Calculations on a Zn atom (bonded to 4 O; 3.99 Å from the defect) at an O vacancy holding one H (charge +1; as H on metal; the missing O was bonded to 2 In and 1 Zn; nearest metals Zn at 1.8 Å, In at 2.0 Å, In at 2.3 Å, In at 3.2 Å and Zn at 3.5 Å) in amorphous In-Zn mixed oxide with a molar In-to-Zn ratio of 1:2 with HSE06 on r²SCAN geometries (remark: such values missed their lab check; a learned potential made the glass) yield a quadrupole coupling C_Q of ⁶⁷Zn of -23.9 MHz. Calculations on a nearest-neighbor N_O–N_O pair in m-zirconium oxide (charge +1, spin 1/2, on the O site with 3 Zr at a mean 2.09 Å and the O site with 3 Zr at a mean 2.09 Å, about C1 symmetry, nucleus: Zr with 6 O at 2.09 to 2.27 Å and 1 N at 2.22 Å, 3.03 Å from the atom with the most spin) with hybrid DFT (HSE06) (remark: the isotropic part lacks core polarization) yield an axial ⁹¹Zr hyperfine coupling b (A∥ = a + 2b) of -6.27 MHz.